First-principles data

* amorphous Si₃N₄ surface with 4.3 NH₂ nm⁻² and 4.3 NH nm⁻², reaction MoOF4 → MoOF3* + F*, 1.16 nm² cell, gas at 10 Pa: transition-state theory on r2SCAN+rVV10 (remark: this method missed its lab check on sticking probabilities; an electron probably moves on adsorption; its edge-sharing tetrahedra may be unusually reactive; one patch of a glass that a learned potential made; the slab has a lower form; with estimated vibrations) log10 A (s⁻¹), reaction from the adsorbed state, 250 °C 12.6, decadic logarithm of the rate coefficient in s⁻¹ for reaction out of the adsorbed state at 250 °C 2.4
* gaseous As(SH)3, name: tris(sulfanyl)arsine: ωB97M-V without VV10//ωB97X-D3(BJ) (remark: not checked against measurements) static isotropic electronic polarizability α_iso 14.8 Å³
* the aqueous reaction HF + Si(OH)3(OSi(OH)2(NHSiH3)) → SiH3(NH2) + Si(OH)3(OSiF(OH)2), undissociated molecules at 1 mol/L in pure water, no explicit solvent: ωB97M-V/SMD//B3LYP-D4 (remark: checked against only a few measurements; the continuum hydrates HF too weakly) change in Gibbs energy on reaction at 25 °C -68.6 kJ mol⁻¹, electronic reaction energy -58.9 kJ mol⁻¹
* bare W(110), reaction Hf(NEtMe)4 → Hf(NEtMe)3* + NEtMe* (Hf(NEtMe)4 = tetrakis(ethylmethylamido)hafnium) at a full inhibitor layer of butylphosphonic acid (bound by BuPO3H2 → PC4H10O3* + ½ H2; 5.4 per nm²), less one molecule per cell,, 1.48 nm² cell, gas at 10 Pa: transition-state theory on optB88-vdW//r2SCAN+rVV10 (remark: not checked against measurements; a surface atom is drawn up, over an unknown barrier; from a constrained structure, not a true saddle; its electronic state is in doubt; the inhibitors move aside, over an unknown barrier; the reference layer relaxed to a lower form; with estimated vibrations) decadic logarithm of the rate coefficient in s⁻¹ for reaction out of the adsorbed state at 250 °C -101.9